{"formula": "Zr2NiP2", "sg": "P63/mmc", "xc": "MACE-MPA-0 (machine-learned potential)", "volume [Å3/atom]": 16.2}
{"formula": "Pd2Se3", "sg": "Pbcn", "case": "(010) slab, d_slab = 13.0 Å", "xc": "HSE06", "remark": "doubtful: it includes the strain energy of another functional's geometry", "surface energy γ [J m⁻²]": 0.49}
{"formula": "CaZnOS", "sg": "P6_3mc", "case": "(11-20) slab, d_slab = 3.7 Å", "xc": "HSEsol", "remark": "doubtful: it includes the strain energy of another functional's geometry", "surface energy γ [J m⁻²]": 0.70}
{"formula": "ZrTa3C4", "sg": "Pmmm", "case": "Hf_Zr defect, 1/4 substitution", "xc": "HSE06", "density of states N(E) averaged over approximately EF ± 0.4 eV [states/eV per atom]": 0.276}
{"formula": "ordered PbSe0.6Te0.4", "sg": "Immm", "case": "V_Pb⁰ defect (site 1 of 3), 30 atoms per supercell, pure elements as reference", "xc": "MACE-MPA-0 (machine-learned potential)", "energy of formation [eV]": 1.48}
{"formula": "Ca2Al2O5", "sg": "Ima2", "case": "Pd substituting for Ca, 25% Pd", "xc": "LDA", "net spin magnetic moment per cell [μ_B]": 1.944, "maximum spin magnetic moment on a single atom [μ_B]": 1.081}
{"formula": "FeSi2", "sg": "Cmce", "case": "Rh_Fe defect (site 2 of 2), 1/8 substitution", "xc": "PBEsol+SOC", "net spin magnetic moment per cell [μ_B]": 0.936, "maximum spin magnetic moment on a single atom [μ_B]": 0.281, "largest absolute orbital contribution to an atom's magnetic moment [μ_B]": 0.002}
{"formula": "Sc2HfGa", "sg": "P4/mmm", "xc": "HSE06", "calculated band-gap energy [eV]": 0.00}
{"formula": "Sc3Sb2S", "sg": "P-3m1", "xc": "r²SCAN", "density of states N(E) averaged over approximately EF ± 0.2 eV [states/eV per atom]": 0.331}
{"formula": "Al5Se8", "case": "thin film exposing the (001) face, ≈10 Å thick, Se → S substitution at the outermost Se sites", "xc": "GGA-PBEsol", "mean distance to the closest neighbouring atom [Å]": 2.422, "vertical distance between the top and bottom atoms [Å]": 7.894, "nearest-neighbour separation between a substitutional atom and the host film [Å]": 2.364}
{"formula": "ScNi4Au", "sg": "F-43m", "case": "V_Sc⁰ defect, 24 atoms per supercell, pure elements as reference", "xc": "GGA-PBEsol", "energy of formation [eV]": 5.29}
{"formula": "ScZrGe4", "sg": "Amm2", "xc": "LDA", "density of states N(E) averaged over approximately EF ± 0.2 eV [states/eV per atom]": 0.302}
{"formula": "K2Sb2STe2Se", "sg": "P1", "xc": "mBEEF", "remark": "doubtful: it includes the strain energy of another functional's geometry", "E_form [eV/atom]": -0.69}
{"formula": "NbPt4Pd2", "case": "thin film exposing the (110) face, thickness: approx. 11 Å, indexing: ordered cell, substitution: Ni for outermost Pd", "xc": "LDA", "density of states N(E) averaged over approximately EF ± 0.2 eV [states/eV per atom]": 0.866}
{"formula": "Rb2YScS4", "sg": "P-3m1", "case": "(11-20) slab, d_slab = 7.8 Å", "xc": "r²SCAN", "surface energy γ [J m⁻²]": 0.55}
{"formula": "HfNi8", "sg": "I4/mmm", "xc": "r²SCAN", "remark": "doubtful: it includes the strain energy of another functional's geometry", "E_form [eV/atom]": -0.17}
{"formula": "Zn7S3Se4", "sg": "Imm2", "xc": "r²SCAN", "directionally averaged hole effective mass (harmonic mean) [m₀]": 0.370}
{"formula": "BiSb3S3Te3", "sg": "Pm", "case": "sheet, 2 layers", "xc": "HSE06+D3", "mean distance to the closest neighbouring atom [Å]": 2.674, "vertical distance between the top and bottom atoms [Å]": 17.96, "mean interlayer spacing ⟨d⟩ [Å]": 10.24}
{"formula": "Zr2Ni2In", "sg": "Cmmm", "xc": "GGA-PBEsol", "minimum optical phonon frequency ω_min at the Γ point (imaginary modes negative) [cm^-1]": 96.10}
{"formula": "Mg2Cr2O7", "sg": "C2/m", "xc": "HSEsol", "electron effective mass m* [m₀]": 1.93}
{"formula": "La2Ni", "sg": "C2/m", "case": "(110) slab, d_slab = 7.0 Å", "xc": "r²SCAN", "remark": "doubtful: the cells may differ in a second way, such as a distortion that only some of them made, so their differences needn't come from the stated change", "workfunction [eV]": 2.64}
{"formula": "Si4CGe3", "sg": "P3m1", "case": "(11-20) slab, d_slab = 3.7 Å", "xc": "vdW-DF2", "electron affinity [eV]": 4.58}
{"formula": "ScCuIn", "sg": "P-62m", "case": "(10-10) slab, d_slab = 12.7 Å", "xc": "HSE06", "density of states N(E) averaged over approximately EF ± 0.2 eV [states/eV per atom]": 0.406}
{"formula": "Ti2NbCN2", "sg": "I4mm", "case": "(100) slab, d_slab = 7.6 Å", "xc": "r2SCAN+D3(BJ)-ATM", "density of states N(E) averaged over approximately EF ± 0.2 eV [states/eV per atom]": 0.392}